Simulation summary

- tetragonal Pb<sub>4</sub>SnS<sub>5</sub> (I4/mmm): r2SCAN+rVV10 shifted to the HSE06 gap computed offset of the absorption onset above the band gap 0.04 eV, absorption threshold for vertical transitions at α = 10 μm⁻¹ 1.69 eV, absorption coefficient at 589 nm from direct transitions 25 per μm, photovoltaic efficiency limit of a 0.5 μm film from direct optical transitions 8.5 %